Computed values

Q: What does r²SCAN give for FeCo3Ga2(1 1 0) [P4/mmm] (FeCo3Ga2-terminated, with FeCo3Ga2 beneath)?
A: The displacement of surface iron atoms away from the middle of the slab is -0.07 angstrom, the displacement of surface cobalt atoms away from the middle of the slab is -0.04 angstrom and the displacement of surface gallium atoms away from the middle of the slab is 0.16 angstrom.

Task: estimate the r²SCAN result for SrAgTeF(1 0 0) [P4/nmm] (SrAgTeF-terminated, with SrAgTeF beneath).
Answer: displacement of surface silver atoms away from the middle of the slab -0.36 angstrom, displacement of surface strontium atoms away from the middle of the slab -0.26 angstrom, displacement of surface tellurium atoms away from the middle of the slab 0.20 angstrom and displacement of surface fluorine atoms away from the middle of the slab -0.22 angstrom

Q: What does r²SCAN give for Bi3RhO7(1 1 0) [C222_1] (terminated by 2 Bi, with 2 O beneath)?
A: The displacement of surface bismuth atoms away from the middle of the slab is -0.21 angstrom.

Task: estimate the r²SCAN result for Fe2Ni(0 0 1) [Cmcm] (Fe2Ni-terminated, with Fe2Ni beneath).
Answer: displacement of surface iron atoms away from the middle of the slab 0.03 angstrom and displacement of surface nickel atoms away from the middle of the slab -0.12 angstrom

Q: What does r2SCAN+rVV10 give for CuSiO3(0 0 1) [Pmma] (terminated by O (out of SiO), with Si (out of SiO) and 2 O beneath)?
A: The displacement of surface oxygen atoms away from the middle of the slab is -0.01 angstrom.

Q: What does r2SCAN+U give for the (1-11) surface of MgFe(CO3)2 [P-1] (ending in 2 O over MgFeC2O2)?
A: The displacement of surface oxygen atoms away from the middle of the slab is -0.05 angstrom.

Q: What does r²SCAN give for YRu2Ge2(0 0 1) [I4/mmm] (terminated by half a plane of Y, with Ge beneath)?
A: The displacement of surface yttrium atoms away from the middle of the slab is -0.57 angstrom.

Q: What does r²SCAN give for BaCu2O3(0 0 1) [Cmmm] (terminated by half a plane of Ba, with Cu2O3 beneath)?
A: The displacement of surface barium atoms away from the middle of the slab is -0.28 angstrom.

Q: What does r²SCAN give for the (100) surface of σ-Ta2Al [P42/mnm] (ending in Al over 2 Ta)?
A: The displacement of surface aluminum atoms away from the middle of the slab is 0.04 angstrom.

Task: estimate the r2SCAN+U result for FeP3O11(1 1 -1) [C2/c] (O-terminated, with half a plane of O, O, P, half a plane of O, O, O and P beneath).
Answer: displacement of surface oxygen atoms away from the middle of the slab 0.05 angstrom

Task: estimate the r²SCAN result for wurtzite ZnSe(21-30) [P6_3mc] (ZnSe-terminated, with ZnSe beneath).
Answer: displacement of surface zinc atoms away from the middle of the slab -0.56 angstrom and displacement of surface selenium atoms away from the middle of the slab 0.13 angstrom

Task: estimate the r²SCAN result for the (10-10) surface of Zr5FeSb3 [P63/mcm] (ending in 2 Sb over 2 Zr).
Answer: displacement of surface antimony atoms away from the middle of the slab 0.11 angstrom

Task: estimate the r²SCAN result for half-Heusler MnPtSn(1 0 0) (terminated by half a plane of Pt, with MnSn beneath).
Answer: displacement of surface platinum atoms away from the middle of the slab -0.29 angstrom

Q: What does r²SCAN give for the (001) surface of YbC2 [I4/mmm] (ending in C over Yb)?
A: The displacement of surface carbon atoms away from the middle of the slab is -0.02 angstrom.

Task: estimate the r²SCAN result for Sr2OsH6(1 1 0) [Fm-3m] (terminated by 2 H, with Sr2OsH2 beneath).
Answer: displacement of surface hydrogen atoms away from the middle of the slab -0.14 angstrom

Task: estimate the r2SCAN+rVV10 result for Tl3SbS4(0 1 0) [P-1] (Tl-terminated, with S beneath).
Answer: displacement of surface thallium atoms away from the middle of the slab -0.24 angstrom